formula & space group & system & method & result \\
\hline
TiFeCoGa & F-43m & neutral Fe-on-Co antisite, 32-atom cell & vdW-DF & D(E) averaged from about 0.4 eV below to about 0.4 eV above EF 0.574 states/eV per atom \\
PdF5 & C2/c & neutral F self-interstitial (F_i), supercell of 36 atoms & r2SCAN+D3(BJ) & D(E) averaged from about 0.4 eV below to about 0.4 eV above EF 0.715 states/eV per atom \\
Ti3W5 & C2/m & neutral missing W atom (v_W) (next to 2 Ti and 6 W), supercell of 24 atoms & r2SCAN+SOC & D(E) averaged from about 0.4 eV below to about 0.4 eV above EF 0.976 states/eV per atom \\
Hf3Rh2In3 & P-62m & Ir-for-Rh substitution (Ir_Rh), 1 out of 6 & vdW-DF-cx & D(E) averaged from about 0.4 eV below to about 0.4 eV above EF 0.471 states/eV per atom \\
Ca2Au3Zn6 & P31m & neutral Zn on the Au site (Zn_Au), supercell of 33 atoms & DFT-PBEsol & D(E) averaged from about 0.4 eV below to about 0.4 eV above EF 0.404 states/eV per atom \\
Sn3Ge3Si & Cm & N-for-Ge substitution (N_Ge) (site 3 of 6), 8.33% N substitution & DFT-r2SCAN & D(E) averaged from about 0.4 eV below to about 0.4 eV above EF 0.165 states/eV per atom \\
Sn4Si2Ge5N & Cm & closely spaced dopants & DFT-HSE06 & D(E) averaged from about 0.4 eV below to about 0.4 eV above EF 0.109 states/eV per atom \\
Ca2Pt3CuGa4 & P-4m2 & neutral Ga-on-Pt antisite (4-fold site), 30-atom cell & DFT-HSE06 & D(E) averaged from about 0.4 eV below to about 0.4 eV above EF 0.378 states/eV per atom \\
NbN & P-62m & Mo-for-Nb substitution (Mo_Nb) (3-fold site), 1 out of 18 & r2SCAN+SOC & D(E) averaged from about 0.4 eV below to about 0.4 eV above EF 0.195 states/eV per atom \\
TaNbNi2Si4 & P4mm & - & DFT-r2SCAN & D(E) averaged from about 0.4 eV below to about 0.4 eV above EF 0.433 states/eV per atom; electron spin polarization in an energy window around EF -20.26 %; largest atomic spin magnetic moment 0.394 Bohr magnetons \\
Pt2Te3 & R-3m & Cd-for-Pt substitution (Cd_Pt) (next to 3 Pt and 3 Te), 1 out of 16 & r2SCAN+D3(BJ) & D(E) averaged from about 0.4 eV below to about 0.4 eV above EF 0.322 states/eV per atom \\
Ti2MoPd & Fm-3m & neutral Pd on the Ti site (Pd_Ti), supercell of 32 atoms & AM05 & D(E) averaged from about 0.4 eV below to about 0.4 eV above EF 0.718 states/eV per atom \\